Calculated properties

[harmonic transition-state theory on r2SCAN+rVV10//rev-vdW-DF2] the reaction CCCC* → CCC* + C* on Si-terminated tetragonal WSi2(112) (remark: the same calculation in rev-vdW-DF2 missed its lab check on barriers; the surface itself rearranges; the barrier may be too low, as DFT didn't follow the whole path; the barrier may be far too high, as the path may not begin at the reactant's lowest pose): log10 kf(200 °C) in s⁻¹ = -1.9, log10 kf(300 °C) in s⁻¹ = 0.9, log10 kf(400 °C) in s⁻¹ = 2.9, log10 of the reverse reaction rate per site in s⁻¹ at unit coverages and 300 °C = 1.1